DFT results

CoFe in #221, (110) slab, d_slab = 4.0 Å / DFT-LDA / surface energy: 2.8 J/m²
La3Cu in #62, (100) slab, d_slab = 10.5 Å / GGA-PBEsol / surface energy: 0.9 J/m²
TiMoC in R3m, (11-20) surface, 7.5 Å film / GGA-PBEsol / surface energy: 3.4 J/m²
MoZn3 in #194, (0001) slab, d_slab = 4.4 Å / SG4 (remark: doubtful: it includes the strain energy of another functional's geometry) / surface energy: 1.8 J/m²
cubic CaZrF6 in Fm-3m, (110) surface, 12.0 Å film / DFT-LDA (remark: doubtful: it includes the strain energy of another functional's geometry) / surface energy: 0.6 J/m²
HgZn4STe4 in R3m, (11-20) surface, 4.3 Å film / r²SCAN+rVV10 / surface energy: 0.3 J/m²
α-Ti, (10-11) slab, d_slab = 15.4 Å / MEAM (force field) / surface energy: 2.4 J/m² [experimental value: Ti (P63/mmc): mean surface energy = 1.7 J/m²]
MnFe2Ni2 in #166, (0001) slab, d_slab = 12.0 Å / r2SCAN meta-GGA / surface energy: 2.3 J/m²
CoCu2 in P-6m2, (11-20) surface, 6.2 Å film / HSEsol (remark: doubtful: it includes the strain energy of another functional's geometry) / surface energy: 1.8 J/m²
CuBiO3 in Pnma, (100) surface, 13.2 Å film / vdW-DF-cx (remark: doubtful: it includes the strain energy of another functional's geometry) / surface energy: 0.8 J/m²
half-Heusler ZrPdGe, (110) slab, d_slab = 8.6 Å / LAK (remark: doubtful: it includes the strain energy of another functional's geometry) / surface energy: 1.8 J/m²
Y2PdAuAl4 in #38, (010) slab, d_slab = 8.7 Å / GGA-PBEsol / surface energy: 1.6 J/m²
MnAuCuAl in #216, (110) slab, d_slab = 4.3 Å / PBEsol+SOC / surface energy: 1.4 J/m²
Sr2Cu in #140, (101) slab, d_slab = 10.3 Å / r²SCAN+SOC (remark: doubtful: it includes the strain energy of another functional's geometry) / surface energy: 0.4 J/m²
YScFe2CGe2 in #8, (010) slab, d_slab = 5.8 Å / GGA-PBEsol / surface energy: 2.3 J/m²
Zr2GaN in #160, (11-20) slab, d_slab = 9.7 Å / HISS (remark: doubtful: it includes the strain energy of another functional's geometry) / surface energy: 1.9 J/m²
Sr4Ag in Fdd2, (010) surface, 3.8 Å film / r2SCAN meta-GGA (remark: doubtful: it includes the strain energy of another functional's geometry) / surface energy: 0.6 J/m²
Nb3W in #166, (0001) slab, d_slab = 4.6 Å / PET-MAD-S 1.6 (machine-learned potential) / surface energy: 2.9 J/m²
ZrAg4 in I4/m, (110) surface, 9.2 Å film / MEAM (force field) / surface energy: 1.1 J/m²
MgSc2B6 in #191, (10-10) slab, d_slab = 4.7 Å / vdW-DF-cx (remark: doubtful: it includes the strain energy of another functional's geometry) / surface energy: 3.4 J/m²
MgH2OCl2 in #62, (001) slab, d_slab = 5.6 Å / HSE06 hybrid DFT / surface energy: 0.3 J/m²
Ni5Ge in Cmmm, (100) surface, 3.5 Å film / HSE06 hybrid DFT (remark: doubtful: it includes the strain energy of another functional's geometry) / surface energy: 1.6 J/m²
CaPtP in Pmc21, (110) surface, 11.5 Å film / PET-OMat-S (machine-learned potential) / surface energy: 1.1 J/m²
CoAg in #156, (11-20) slab, d_slab = 4.0 Å / EAM (force field) / surface energy: 1.4 J/m²